Calculated properties

compound; case; theory; remark; result
gas-phase protolysis Pt(MeCp)(CH3)3 + HCOOH → Pt(HCOO)(MeCp)(CH3)2 + CH4; -; PBE0-D3(BJ)//ωB97X-D3(BJ); the same calculation in ωB97M-V missed its lab check on activation energies; singlet TS enthalpy at 298 K with respect to the isolated reactants (step 1 of 2) 134.5 kJ/mol
TiSi₂(001) (Strukturbericht C54, clean surface); "Cl atom (in Cl4Ta; bonded to Ta) of reacted TaCl5 (split into Cl4Ta (on Si and Ti) and Cl (on Ti)), coverage 0.64 × 10¹⁴ cm⁻²"; PBEsol ΔSCF on r²SCAN+rVV10 geometries; "not checked against measurements; the thin slab distorts; the surface is metastable, as it has a lower form; other products may be lower"; shift in chlorine 2p3/2 binding energy, referred to the vacuum level by adding the adsorbate-free surface's work function, from the average for nonequivalent Ta-bonded Cl atoms in TaCl₅ vapor -3.28 eV